First-principles data

formula  symmetry  theory  mean atomic volume [Å³/atom]
Zr2V2MoSn  Cmcm  DFT-PBE  18.3